Computed values

At the GGA-PBEsol level, the (100) surface of CoSe2 (C2/m) (8.8 Å film) shows an electronic density of states near the Fermi level (within about 0.2 eV) of 0.614 states/eV per atom.
According to r²SCAN, SnCuPd(0 0 1) (I4/mmm) (13.5 Å slab) (remark: doubtful) has an electronic density of states near the Fermi level (within about 0.2 eV) of 0.544 states/eV per atom.
According to PET-OMat-S (machine-learned potential), BiNbTi5Zr (Amm2) has a formation energy of -0.03 eV/atom.
According to MACE-MPA-0 (machine-learned potential), SnVSe4 (C2/m) (remark: doubtful: it includes the strain energy of another functional's geometry) has a formation energy of -0.48 eV/atom.
At the r²SCAN level, Sn2CuAu (P-3m1) shows a cell parameter a of 4.251 Å, a cell length c of 15.91 Å, a D_calc of 9.960 g cm⁻³, a mean NN distance of 2.673 Å and a min. internuclear distance of 2.452 Å.
At the r2SCAN+D3(BJ)-ATM level, the (11-20) surface of LaYCu2Si2 (P-3m1) (8.3 Å film) (remark: doubtful: the cells may differ in a second way, such as a distortion that only some of them made, so their differences needn't come from the stated change) shows a WF of 3.49 eV.
According to HSE06, a neutral vacant In site (site 1 of 4) in a sheet of GaIn2TeSe2 (36-atom cell, chemical potentials of the pure elements) (remark: doubtful: it includes the strain energy of another functional's geometry) has a formation energy of 3.55 eV.
At the HSE06+D3(BJ) level, Th2S2SeH2 (R-3m) (remark: doubtful) shows a harmonic mean of the directional hole effective masses of 1.045 m₀.
According to HISS, CrNb4Si3(1 0 1) (I4/mcm) (4.4 Å slab) (remark: doubtful: it includes the strain energy of another functional's geometry) has a surface energy σ of 2.52 J/m2.
At the GGA-PBEsol level, CrRu3 (P63/mmc) shows an electronic density of states near the Fermi level (within about 0.4 eV) of 1.036 states/eV per atom.
According to r²SCAN, GaFrS2(1 0 0) (C2/c) (10.3 Å slab) has a surface energy σ of 0.23 J/m2.
According to HSE06, SnNa2ICl3 (Amm2) has a volume of 29.9 A^3/atom.
According to optB88-vdW, MgBaSi (Pnma) has a calculated energy gap between occupied and unoccupied states of 0.160 eV.
According to r2SCAN+SOC, Nb2TiCN2(1 1 0) (I4/mmm) (6.5 Å slab) has a WF of 2.95 eV.
At the r²SCAN level, KTaO3 (potassium tantalate) (Amm2) (remark: doubtful) shows a harmonic mean of the directional hole effective masses of 1.470 m₀.
According to GW (G0W0 from PBE), the (1 0 0) face of TlGaSe2 (thallium gallium diselenide) (I4/mcm) (4.0 Å slab) has a calculated minimum direct energy gap of 2.300 eV.
At the revTPSS level, Ni15Sn4Sb (P4/mmm) (remark: doubtful: the average over energy may be far from the value at the Fermi level itself, and can even change the other way) shows an electronic density of states near the Fermi level (within about 0.4 eV) of 0.660 states/eV per atom.
At the r²SCAN level, a substitutional Cr impurity at the Cd site in wurtzite cadmium selenide (1 of 18 replaced) shows a cell parameter a of 4.319 Å, a cell length c of 7.086 Å, an avg. dopant–NN distance (4 neighbors) of 2.541 Å and a volume change per atom of -0.831 %.
According to WC, Al4Cu2Ag(1 0 0) (I4mm) (4.1 Å slab) (remark: doubtful: the cell's symmetry or starting geometry may have kept it from a lower structure) has a surface energy σ of 1.42 J/m2.
According to HSE06, a (11-20) slab of RhTiGe (thickness ≈ 9 Å, indices referred to the ordered cell, Cu substituted for the outermost Rh) has a WF of 4.34 eV.
At the GGA-PBEsol level, Hg2CdSTe2(1 0 0) (Cmc2_1) (13.3 Å slab) shows a surface energy σ of 0.15 J/m2.
At the GGA-PBEsol level, Zn3CoTi4(1 1 0) (P4/mmm) (6.4 Å slab) shows a mean NN distance of 2.576 Å, a slab thickness between the outermost nuclei of 4.419 Å and a min. internuclear distance of 2.358 Å.
According to HSE06, GaAg2SrS4(1 0 0) (I-42m) (16.8 Å slab) has a WF of 6.45 eV.
According to LAK, a neutral vacant Ta site (next to 8 Ru, 4 Ta and 2 Ti) in Ru6NbTa2Ti3 (P4mm) (24-atom cell, chemical potentials of the pure elements) (remark: doubtful: it includes the strain energy of another functional's geometry) has a formation energy of 0.64 eV.
At the r²SCAN level, Au substituting for Rh (site 1 of 2) in IrRh3 (I4/mmm) (1 in 24) (remark: doubtful) shows a substitutional energy of 0.75 eV.
At the MS-B86bl level, AlV3C2 (P6_3/mmc) shows an electronic density of states near the Fermi level (within about 0.4 eV) of 0.479 states/eV per atom.
At the SCAN+rVV10 level, the (110) surface of CaPd2Sb (Pnma) (7.8 Å film) (remark: doubtful: it includes the strain energy of another functional's geometry) shows a surface energy σ of 1.15 J/m2.
According to GGA-PBEsol, a substitutional Se impurity at the Si site in chalcopyrite-type zinc silicon phosphide (1 of 8 replaced) has a substitutional energy of 2.74 eV.
According to PET-OMat-S (machine-learned potential), Sn2FeZr3Hf3 (P-62m) has a volume of 21.1 A^3/atom.
According to LDA, Cu3Au-type Ir3Ti(1 1 1) (11.1 Å slab) has an electronic density of states near the Fermi level (within about 0.2 eV) of 1.030 states/eV per atom.
According to r²SCAN, Ga substituting for Pt in Ir2Pt (I4/mmm) (1 in 9) has an electronic density of states near the Fermi level (within about 0.4 eV) of 1.036 states/eV per atom.
According to r²SCAN, Sn substituting for P (site 4 of 6) in RuP3 (P-1) (1 in 36) has a cell parameter a of 5.916 Å, a b-axis length of 6.002 Å, a cell length c of 8.146 Å, an avg. dopant–NN distance (4 neighbors) of 2.450 Å and a volume change per atom of 1.698 %.